Simulation summary

## reaction Si(CH3)(N(C(CH3)(NCH3))(CH3))* → SiN(C(CH3)(NCH3))(CH3)* + CH3* on Ru(0001)
harmonic transition-state theory on RPBE//rev-vdW-DF2 results
log10 of the forward rate coefficient in s⁻¹ at 200 °C: -1.1
log10 of the forward rate coefficient in s⁻¹ at 300 °C: 1.4
log10 of the forward rate coefficient in s⁻¹ at 400 °C: 3.1
log10 of the reverse reaction rate per site in s⁻¹ at unit coverages and 300 °C: 6.4

## surface reaction CH<sub>3</sub>C_ads → CH<sub>3</sub>_ads + C<sub>ads</sub> over Ir(111)
harmonic transition-state theory on RPBE//rev-vdW-DF2 results
log10 of the forward rate coefficient in s⁻¹ at 200 °C: -6.5
log10 of the forward rate coefficient in s⁻¹ at 300 °C: -3.0
log10 of the forward rate coefficient in s⁻¹ at 400 °C: -0.5
log10 of the reverse reaction rate per site in s⁻¹ at unit coverages and 300 °C: 5.2

## the reaction CH4* → CH3* + H* on Al-terminated RuAl(100) precovered with 7.4 CH3 per nm², 1.07 nm² cell
harmonic transition-state theory on r2SCAN+rVV10//rev-vdW-DF2 results
remark: the same calculation in rev-vdW-DF2 missed its lab check on clean surfaces' barriers; the layer rearranges into a higher form than its reference, and a lower one may exist
log10 of the forward rate coefficient in s⁻¹ at 200 °C: -7.3
log10 of the forward rate coefficient in s⁻¹ at 300 °C: -4.4
log10 of the forward rate coefficient in s⁻¹ at 400 °C: -2.3
log10 of the reverse reaction rate per site in s⁻¹ at unit coverages and 300 °C: 3.5
log10 of the probability of reaction per impinging gas molecule at 300 °C, provided the layer does not block it: -15.9

## CH3CNC* + O* → CH2CNC* + OH* on Rh(111)
harmonic transition-state theory on r2SCAN+rVV10//rev-vdW-DF2 results
remark: the same calculation in rev-vdW-DF2 missed its lab check on barriers; the slab's lower magnetic state isn't used
log10(k<sub>f</sub>/s⁻¹) at 200 °C, per site at unit coverages: 1.7
log10(k<sub>f</sub>/s⁻¹) at 300 °C, per site at unit coverages: 3.5
log10(k<sub>f</sub>/s⁻¹) at 400 °C, per site at unit coverages: 4.7
log10 of the reverse reaction rate per site in s⁻¹ at unit coverages and 300 °C: 5.0

## transfer of one H atom from adsorbed cyclo[C(CHCH<sub>3</sub>)CHCHCHCH] to the surface, giving cyclo[C(CHCH<sub>3</sub>)CCHCHCH]*, on the silicon-terminated (111) facet of NiSi<sub>2</sub>
harmonic transition-state theory on optB88-vdW//rev-vdW-DF2 results
remark: the same calculation in rev-vdW-DF2 missed its lab check on barriers
log10 of the forward rate coefficient in s⁻¹ at 200 °C: -3.7
log10 of the forward rate coefficient in s⁻¹ at 300 °C: -0.8
log10 of the forward rate coefficient in s⁻¹ at 400 °C: 1.3
log10 of the reverse reaction rate per site in s⁻¹ at unit coverages and 300 °C: 3.5
log10 of the reactive sticking coefficient at 300 °C: -0.7

## Mo(CH<sub>2</sub>CHCH<sub>2</sub>)<sub>4</sub>* + H* -> Mo(CH<sub>2</sub>CHCH<sub>2</sub>)<sub>3</sub>* + CH<sub>3</sub>CHCH<sub>2</sub>* on Mo (110)
harmonic transition-state theory on r2SCAN+rVV10//rev-vdW-DF2 results
remark: the same calculation in rev-vdW-DF2 missed its lab check on barriers; a lower path, on which other bonds change too, may exist; only an estimate, as no saddle converged; further bonds break past the saddle
log10(k<sub>f</sub>/s⁻¹) at 200 °C, per site at unit coverages: -4.3
log10(k<sub>f</sub>/s⁻¹) at 300 °C, per site at unit coverages: -1.0
log10(k<sub>f</sub>/s⁻¹) at 400 °C, per site at unit coverages: 1.3
log10 of the reverse reaction rate per site in s⁻¹ at unit coverages and 300 °C: -34.4

## the reaction WO2I2* → WO2I* + I* on Si-terminated tetragonal WSi2(112)
harmonic transition-state theory on rev-vdW-DF2 results
remark: this method missed its lab check on barriers; the surface itself rearranges; the saddle is mainly another motion than the bond's breaking
log10 of the forward rate coefficient in s⁻¹ at 200 °C: 11.1
log10 of the forward rate coefficient in s⁻¹ at 300 °C: 11.3
log10 of the forward rate coefficient in s⁻¹ at 400 °C: 11.5

## H–I bond scission of HI* to H* + I* over the Si termination of Mo<sub>3</sub>Si(110)
harmonic transition-state theory on RPBE//rev-vdW-DF2 results
log10 of the forward rate coefficient in s⁻¹ at 200 °C: 11.9
log10 of the forward rate coefficient in s⁻¹ at 300 °C: 12.1
log10 of the forward rate coefficient in s⁻¹ at 400 °C: 12.2
log10 of the reverse reaction rate per site in s⁻¹ at unit coverages and 300 °C: 5.1
log10 of the reactive sticking coefficient at 300 °C: -2.9

## splitting of chemisorbed AlHF into adsorbed AlH and a fluorine adatom on Al-terminated Al<sub>3</sub>Ti(110)
harmonic transition-state theory on optB88-vdW//rev-vdW-DF2 results
remark: the same calculation in rev-vdW-DF2 missed its lab check on barriers
log10 of the forward rate coefficient in s⁻¹ at 200 °C: 7.5
log10 of the forward rate coefficient in s⁻¹ at 300 °C: 8.5
log10 of the forward rate coefficient in s⁻¹ at 400 °C: 9.2
log10 of the reverse reaction rate per site in s⁻¹ at unit coverages and 300 °C: 11.8

## surface decomposition of MoO<sub>2</sub>Br<sub>2</sub>* to MoO<sub>2</sub>Br* + Br* on the Si termination of tetragonal-phase MoSi<sub>2</sub>(112)
harmonic transition-state theory on RPBE//rev-vdW-DF2 results
log10 of the forward rate coefficient in s⁻¹ at 200 °C: 11.5
log10 of the forward rate coefficient in s⁻¹ at 300 °C: 11.7
log10 of the forward rate coefficient in s⁻¹ at 400 °C: 11.8
log10 of the reactive sticking coefficient at 300 °C: 0.0

## reaction Me-amd* → CH3CNCH3* + CH3N* on Ru/Si-terminated CsCl-type RuSi(110), Me-amd: N,N'-dimethylacetamidinate
harmonic transition-state theory on rev-vdW-DF2 results
remark: this method missed its lab check on barriers
log10 of the forward rate coefficient in s⁻¹ at 200 °C: -0.7
log10 of the forward rate coefficient in s⁻¹ at 300 °C: 1.6
log10 of the forward rate coefficient in s⁻¹ at 400 °C: 3.2
log10 of the reverse reaction rate per site in s⁻¹ at unit coverages and 300 °C: -0.2

## splitting of chemisorbed Nb(CH<sub>3</sub>) into adsorbed Nb(CH<sub>2</sub>) and a hydrogen adatom on Si-terminated NbSi<sub>2</sub>(10-12)
harmonic transition-state theory on RPBE//rev-vdW-DF2 results
remark: the barrier may be too low, as DFT didn't follow the whole path
log10 of the forward rate coefficient in s⁻¹ at 200 °C: -2.1
log10 of the forward rate coefficient in s⁻¹ at 300 °C: 0.3
log10 of the forward rate coefficient in s⁻¹ at 400 °C: 1.9
log10 of the reverse reaction rate per site in s⁻¹ at unit coverages and 300 °C: 4.2

## dissociation of adsorbed CH<sub>2</sub>CC into adsorbed CHCC and H on Ni(111)
harmonic transition-state theory on r2SCAN+rVV10//rev-vdW-DF2 results
remark: the same calculation in rev-vdW-DF2 missed its lab check on barriers
log10 of the forward rate coefficient in s⁻¹ at 200 °C: 3.9
log10 of the forward rate coefficient in s⁻¹ at 300 °C: 5.5
log10 of the forward rate coefficient in s⁻¹ at 400 °C: 6.6
log10 of the reverse reaction rate per site in s⁻¹ at unit coverages and 300 °C: 6.9

## step in which adsorbed Ir(CH<sub>3</sub>)(CO)<sub>3</sub> and adsorbed H react to give adsorbed Ir(CO)<sub>3</sub> and adsorbed CH<sub>4</sub> on Al/Ir-terminated IrAl(110)
harmonic transition-state theory on optB88-vdW//rev-vdW-DF2 results
remark: the same calculation in rev-vdW-DF2 missed its lab check on barriers
log10(k<sub>f</sub>/s⁻¹) at 200 °C, per site at unit coverages: 2.2
log10(k<sub>f</sub>/s⁻¹) at 300 °C, per site at unit coverages: 4.1
log10(k<sub>f</sub>/s⁻¹) at 400 °C, per site at unit coverages: 5.4
log10 of the reverse reaction rate per site in s⁻¹ at unit coverages and 300 °C: 0.8

## elementary step HCN* → CN* + H* on NiAl(110) (Al/Ni termination, Al(CH<sub>3</sub>) precoverage 7.5 nm⁻²), 0.94 nm² of surface per periodic cell
harmonic transition-state theory on RPBE//rev-vdW-DF2 results
remark: an adsorbed state may be short-lived; the barrier may be too high, as the path starts above the reactants' lowest state; the saddle has no imaginary mode on a rigid slab; the layer rearranges into a higher form than its reference, and a lower one may exist; may be too fast, as any rise to the separated fragments isn't counted; the reactant is unbound in this method, so this means little
log10 of the forward rate coefficient in s⁻¹ at 200 °C: -3.8
log10 of the forward rate coefficient in s⁻¹ at 300 °C: -0.7
log10 of the forward rate coefficient in s⁻¹ at 400 °C: 1.5

## the reaction Hf(N(CH3)2)2(NH)* → Hf(HN(CH3)2)(N(CH3)2)N* on Hf/N-terminated HfN(100)
harmonic transition-state theory on rev-vdW-DF2 results
remark: this method missed its lab check on barriers; the program warned about an electronic state
log10 of the forward rate coefficient in s⁻¹ at 200 °C: -5.2
log10 of the forward rate coefficient in s⁻¹ at 300 °C: -1.8
log10 of the forward rate coefficient in s⁻¹ at 400 °C: 0.5
decadic logarithm of the backward rate coefficient in s⁻¹ at 300 °C: 8.4